Computed values

Compound & System & Functional & Remark & Result \\
\hline
β-Si$_3$N$_4$(0001) surface terminated with 6.0 NH$_2$ and 6.0 NH per nm² & band of the symmetric N-H stretch of hydrogen-bonded NH2 bonded to Si (one mode per cell) at the reacting site after the step N-H* + Si(nPr)(OMe)3 → N-Si(nPr)(OMe)2* + MeOH, computational cell 1.5 nm² in area & r2SCAN+rVV10 & such values missed their lab check in r2SCAN+rVV10; the product may have lower forms; rough for a hydrogen-bonded group & anharmonic wavenumber ν̃_anh (Morse approximation) 3309 cm⁻¹ \\
near-interface V_S–F defect in an a-SiO$_2$/ML MoS$_2$ stack & defect depth 1.5 Å from interface 1, host monolayer MoS$_2$ & r2SCAN+rVV10 & one site in one model; not checked against measurements & binding energy (positive if bound) relative to interstitial F 0.3 Å into the amorphous SiO2 (Fermi level at the VBM of monolayer MoS2) 3.24 eV \\
otherwise uncovered (110) surface of InAs & reaction C2H5* → H* + C2H4(g) (β-hydride elimination; the group's β H atom goes to a surface As atom that is three or more bonds from its site) at two bonded surface atoms (In-C2H5 and bare As), slab model with a 1.57 nm² lateral cell & rev-vdW-DF2//r2SCAN+rVV10 & not checked against measurements & energy required to desorb the gaseous product 0.40 eV \\
hexagonal lanthanum oxide & Mn on the La site, net charge 0, spin quantum number 2, approx. C1 local symmetry & DD-PBE0 on HSE06 geometries & - & summed spin population Σρ(La) 0.02 electrons; summed spin population Σρ(Mn) 3.81 electrons; summed spin population Σρ(O) 0.17 electrons \\